r2SCAN meta-GGA predicts that CeF₁₂Pd₃Rb₂ (space group R-3m, #166) has a splitting of the top two valence bands of 0.00 eV.
r2SCAN+U shifted to the HSE06 gap predicts that CrO₆RhSb (space group P4₂nm, #102) has a refractive index extrapolated to infinite wavelength of 3.14, an ε∞ of 9.83, a n at 589 nm of 2.04, a long-wavelength birefringence of 0.102, a birefringence at 589 nm of 0.028 and a direct absorption onset at α = 1 μm⁻¹ of 1.38 eV.
r2SCAN meta-GGA predicts that Al₄NiPt₃Sr₂ (space group P-4m2, #115) has a 4d-projected local density of states at the Fermi level per eV per strontium atom of 0.41, a 3d-projected local density of states at the Fermi level per eV per nickel atom of 0.63, a 5d-projected local density of states at the Fermi level per eV per platinum atom of 0.26 and a 3p-projected local density of states at the Fermi level per eV per aluminum atom of 0.47.
r2SCAN meta-GGA predicts that BaO₆TeU (space group P-31c, #163) has a Ba 5p orbital occupancy per atom of 5.9, a barycentre of the filled part of the Ba 5p band referenced to the valence band edge Ev of -11.14 eV, a U 6d orbital occupancy per atom of 1.7, a barycentre of the filled part of the U 6d band referenced to the valence band edge Ev of -3.85 eV, a U 5f orbital occupancy per atom of 2.5 and a barycentre of the filled part of the U 5f band referenced to the valence band edge Ev of -2.15 eV.